Calculated properties

crystal & space group & system & functional & lattice constant a [Å] & lattice constant b [Å] & lattice constant c [Å] & mean distance from the doped site to its 14 nearest neighbours [Å] & change in volume per atom [%] \\
\hline
ScCu$_5$Ga$_7$ & Cm, #8 & $\mathrm{Al_{Ga}}$ center (next to 4 Cu, 9 Ga and 1 Sc), substituted fraction x = 1/14 & r²SCAN & 9.845 & 8.647 & 5.111 & 2.862 & -0.149 \\